First-principles data

LDA run on ThCr2Si2-type BaRh₂As₂ finished: mean density of states in a window of roughly ±0.2 eV centred on EF = 0.645 states/eV per atom
PBE run on C1 Mo1 Ti1 [P3m1] finished: mean density of states in a window of roughly ±0.2 eV centred on EF = 0.625 states/eV per atom, mean magnitude of the group velocity on the Fermi surface = 1.983 10⁵ m/s
r2SCAN+SOC run on LaAg2 [Imma] finished: mean density of states in a window of roughly ±0.2 eV centred on EF = 0.772 states/eV per atom
vdW-DF run on Ti2CN [R-3m], (11-20) surface, 7.6 Å film finished: mean density of states in a window of roughly ±0.2 eV centred on EF = 0.348 states/eV per atom
PBE run on Al1 Mn2 Zn1(110) [P4/mmm], 7.7-Å-thick slab finished: mean density of states in a window of roughly ±0.2 eV centred on EF = 0.837 states/eV per atom, spin polarization P close to the Fermi level = -27.87 %, largest local magnetic moment (spin contribution) = 3.061 μ_B
r2SCAN run on hexagonal diamond elemental tin (remark: doubtful) finished: mean density of states in a window of roughly ±0.2 eV centred on EF = 0.022 states/eV per atom
BLYP run on distrontium copper trioxide(100) [Immm], 5.3-Å-thick slab finished: mean density of states in a window of roughly ±0.2 eV centred on EF = 0.277 states/eV per atom
PW91 run on Ni1 Pd1(101̄0) [R3̄m], 5.4-Å-thick slab finished: mean density of states in a window of roughly ±0.2 eV centred on EF = 1.611 states/eV per atom, spin polarization P close to the Fermi level = -76.78 %, largest local magnetic moment (spin contribution) = 0.920 μ_B
BLYP run on NiCuAl2 [Cm], (010) surface, 7.3 Å film (remark: doubtful) finished: mean density of states in a window of roughly ±0.2 eV centred on EF = 0.405 states/eV per atom
PBE run on TiTaN2 [P-3m1], (10-10) surface, 12.7 Å film finished: mean density of states in a window of roughly ±0.2 eV centred on EF = 0.598 states/eV per atom
PBEsol run on Ta [Im-3m], (111) surface, 10.4 Å film finished: mean density of states in a window of roughly ±0.2 eV centred on EF = 1.092 states/eV per atom
PBE run on TiNiSi2, (001) film, about 10 Å thick (on the ordered crystal's own axes), with Ta for the outermost Ti finished: mean density of states in a window of roughly ±0.2 eV centred on EF = 0.635 states/eV per atom
PBE run on Ni2MnIn [Fm-3m], (110) surface, 8.6 Å film finished: mean density of states in a window of roughly ±0.2 eV centred on EF = 0.647 states/eV per atom, spin polarization P close to the Fermi level = -25.32 %
PBEsol run on Cu, (0001) film, about 10 Å thick, with Co for the outermost Cu finished: mean density of states in a window of roughly ±0.2 eV centred on EF = 0.916 states/eV per atom, spin polarization P close to the Fermi level = -62.21 %, largest local magnetic moment (spin contribution) = 1.747 μ_B
WC run on In1 Sn1(010) [C2/m], 6.8-Å-thick slab finished: mean density of states in a window of roughly ±0.2 eV centred on EF = 0.471 states/eV per atom
PBEsol run on RhCo [R-3m], (11-20) surface, 6.5 Å film finished: mean density of states in a window of roughly ±0.2 eV centred on EF = 1.401 states/eV per atom, spin polarization P close to the Fermi level = -30.71 %, largest local magnetic moment (spin contribution) = 2.031 μ_B
r2SCAN+rVV10 run on LaNi2Si2, (100) film, about 8 Å thick (on the ordered crystal's own axes), with Y for the outermost La finished: mean density of states in a window of roughly ±0.2 eV centred on EF = 0.643 states/eV per atom
PBE run on Ag3Pd [Pm-3m], (111) surface, 11.8 Å film (remark: doubtful) finished: mean density of states in a window of roughly ±0.2 eV centred on EF = 0.223 states/eV per atom
PBE run on C2 Hf2 N3 Zr3(010) [Immm], 4.6-Å-thick slab finished: mean density of states in a window of roughly ±0.2 eV centred on EF = 0.255 states/eV per atom
LDA+SOC run on AlB2-type YB2 [P6/mmm] finished: mean density of states in a window of roughly ±0.2 eV centred on EF = 0.330 states/eV per atom, mean magnitude of the group velocity on the Fermi surface = 6.038 10⁵ m/s
SCAN run on Fe2P-type Pt2Ge [P-62m], (10-10) surface, 5.9 Å film finished: mean density of states in a window of roughly ±0.2 eV centred on EF = 0.423 states/eV per atom
optB88-vdW run on Ge3 La1 Rh1(100) [I4mm], 8.9-Å-thick slab finished: mean density of states in a window of roughly ±0.2 eV centred on EF = 0.509 states/eV per atom
PBEsol run on SrCu2O3 [Pmmn], (100) surface, 3.9 Å film (remark: doubtful) finished: mean density of states in a window of roughly ±0.2 eV centred on EF = 0.470 states/eV per atom
r2SCAN run on B19 WIr(100) [Pmma], 4.4-Å-thick slab finished: mean density of states in a window of roughly ±0.2 eV centred on EF = 0.835 states/eV per atom